Calculated properties

GGA-PBEsol run on Y9Cu2Pd22Au3 (P1, No. 1), far configuration finished: shortest Cu···Cu pair distance d_min = 5.197 Å
GGA-PBEsol run on Sc3Cu2Al(101) slab (P4/mmm, No. 123), 9.2 Å slab finished: E_vac − E_F = 3.6 eV
r²SCAN run on 1T'-tantalum(IV) telluride, As incorporated on the Te sublattice (site 2 of 3), 1 out of 18 (remark: doubtful: the cells may differ in a second way, such as a distortion that only some of them made, so their differences needn't come from the stated change) finished: density of states within about 0.4 eV of the Fermi energy = 0.371 states/eV per atom
N12 run on YAg2Al2 (P4/nmm, No. 129) finished: density of states within about 0.2 eV of the Fermi energy = 0.541 states/eV per atom
PBEsol+U run on VO (vanadium(II) oxide) (P4/nmm, No. 129), (001) slab, 4.5 Å slab finished: density of states within about 0.2 eV of the Fermi energy = 0.489 states/eV per atom, spin polarization near the Fermi level = 72.21 %, highest spin magnetic moment among all atomic sites = 2.534 μB
PBEsol+DMFT run on Ti4SiN2 (Cmcm, No. 63) finished: largest lasting magnetic moment of any d shell in the paramagnetic regime = 0.114 μB, largest instantaneous d-electron local moment = 1.553 μB
LDA (VWN) run on Np4As3P (Im-3m) finished: net spin moment = 1.9 μ_B/atom
rev-vdW-DF2 run on Mg2PdAl (P63/mmc) (remark: doubtful: it includes the strain energy of another functional's geometry) finished: enthalpy of formation = -0.5 eV/atom
rev-vdW-DF2 run on YSc2AlN4 (C2/m) finished: computed widest gap in the density of states around E_F = 0.353 eV, computed E_LUMO − E_HOMO = 0.353 eV
PET-OMAD-S (machine-learned potential) run on Ta2Nb3CN4 (P-6m2), Mo substituting for Nb (site 2 of 2), 1 in 12 finished: substitution energy E_sub = 1.3 eV
HSE run on melilite-type Ba2MgGe2O7 finished: lattice parameter along the a axis = 8.391 Å, c-axis length = 5.567 Å
PET-OMat-S (machine-learned potential) run on Ti3Ni4Ge2Si2 (C2/m, No. 12), Au incorporated on the Ni sublattice, 1 out of 12 finished: substitution energy E_sub = 1.4 eV